Calculated properties

| compound | theory | remark | migration barrier of the pair of substitutional Al and a vacancy on Ir sites (along [-111]) [eV] | migration barrier of the pair of substitutional Al and a vacancy on Ir sites (along [1-45]) [eV] | migration barrier of the Al interstitial or interstitialcy (along [-111]) [eV] | migration barrier of the Al interstitial or interstitialcy (along [1-45]) [eV] |
|---|---|---|---|---|---|---|
| Al diffusion along the Σ7(321)[-111] STGB in fcc Ir | r²SCAN | this method missed its lab check | 1.42 | 1.52 | 2.47 | 2.86 |